Calculated properties

- intermetallic Sr<sub>2</sub>Pt<sub>2</sub>In [C2/c]: PBE formation energy -0.82 eV/atom
- Sm3InN [Pm-3m]: PBE shear modulus 57 GPa, Young's modulus 138 GPa
- YbHF [P4/nmm]: HSE06 calculated least direct gap 2.38 eV
- intermetallic LaNi<sub>2</sub>Al<sub>3</sub> [Cmcm]: r2SCAN formation energy -0.66 eV/atom
- Fe<sub>2</sub>Co<sub>6</sub>H (iron cobalt hydride) [I4/mmm], double counting: fixed, kelvin: 600: PBEsol+DMFT at 600 K with a fixed double counting, paramagnetic paramagnet's gap by DMFT 0.0 eV, paramagnet's largest lasting local moment along one axis by DMFT 2.5 μB, largest instantaneous local moment along one axis by DMFT 2.72 μB
- Li5MgSnBi [R3m]: HSE06 volume 19.0 Å³/atom
- Cs2BiInF6 [Fm-3m]: HSE06 calculated least direct gap 2.89 eV
- MnAs<sub>2</sub>O<sub>7</sub> [R-3]: r²SCAN+U volume 13.6 Å³/atom